DyH2Br (R-3m); r²SCAN+rVV10; volume per atom: 15.4 Å^3/atom
PbCo(SeO4)2 (C2/m); r²SCAN+U; formation energy: -1.06 eV per atom
Ba2PdGa (R3m); r²SCAN+rVV10; electric field gradient Vzz at Pd: 9.85 ×10²¹ V/m²; quadrupole asymmetry parameter for palladium: 0.00; Pd quadrupolar coupling constant CQ (absolute value): 157 MHz; highest Pd NQR frequency: 47.2 MHz; electric field gradient Vzz at Ga: 5.05 ×10²¹ V/m²; quadrupole asymmetry parameter for gallium: 0.00
KFe(NO3)(PO4) (P-1); r²SCAN+U; me* (DOS): 30 m0; Nc at room temperature: 4.1e+21 cm^-3; gap to the next-higher conduction band in the same spin channel: 0.00 eV; effective mass of a hole (m*h): 5.9 m0; hole DOS effective mass: 7.7 m0; valence band effective density of states Nv at room temperature: 5.4e+20 cm^-3
Nd3Ru4Ge13 (Pm-3n); r2SCAN (remark: metallic, and in good metals electrons carry most of the heat); bulk/shear modulus ratio: 1.98; P-wave velocity VP: 4.98 km s⁻¹; transverse wave speed cT: 2.74 km s⁻¹; average speed of sound: 3.05 km s⁻¹; θ_Debye: 341 K; minimum lattice thermal conductivity: 0.82 W/mK
Sr3CaMn2Ti2O12 (Cmm2); r²SCAN+U shifted to the HSE06 gap; n(0): 2.37; electronic part of the relative permittivity (εel): 5.62; optical constant n at 589 nm: 2.56; birefringence Δn at long wavelengths: 0.002; Δn(589 nm): 0.006; direct absorption onset at α = 1 μm⁻¹: 2.52 eV
LaPdAuSn2 (I-4m2); r2SCAN; number of electrons in occupied 5d states per Au atom: 9.6; centre of gravity of the occupied Au 5d states with respect to the Fermi energy: -5.16 eV; number of electrons in occupied 5s states per Sn atom: 1.4; centre of gravity of the occupied Sn 5s states with respect to the Fermi energy: -7.89 eV; number of electrons in occupied 5p states per Sn atom: 2.9; centre of gravity of the occupied Sn 5p states with respect to the Fermi energy: -3.10 eV
BaCaLa2Co (P4/mmm); r2SCAN; maximum spin moment within an atomic sphere: 0.80 μ_B
Zn4MnTe5 (Cm); r²SCAN+rVV10; convex hull distance ΔE_hull: 11 meV/atom; cohesive energy: 2.80 eV per atom; ρ_calc: 5.53 g/cm3; DFT+SOC formation energy: -0.521 eV per atom
Hf6MoPt (I4/mmm); r2SCAN (remark: metallic, and in good metals electrons carry most of the heat); bulk/shear modulus ratio: 2.28; P-wave velocity VP: 3.81 km s⁻¹; transverse wave speed cT: 2.01 km s⁻¹; average speed of sound: 2.24 km s⁻¹; θ_Debye: 246 K; minimum lattice thermal conductivity: 0.59 W/mK
olivine lithium iron(II) arsenate; r²SCAN+U; number of electrons in occupied 3d states per Fe atom: 6.2; DOS-weighted average of E − E_VBM over occupied Fe 3d states: -3.26 eV; number of electrons in occupied 4s states per As atom: 0.5; DOS-weighted average of E − E_VBM over occupied As 4s states: -10.14 eV; number of electrons in occupied 4p states per As atom: 1.2; DOS-weighted average of E − E_VBM over occupied As 4p states: -6.60 eV
Li3WRh4 (I4/mmm); r2SCAN; unscreened Drude plasma energy: 4.70 eV; minimum Drude plasma frequency over polarization directions: 4.35 eV; energy of the lowest-lying plasmon: 9.80 eV; −ε1/ε2 at 633 nm: 0.17; solar absorptance of an opaque sample: 35 %; daylight transmission at 10 nm thickness: 16 %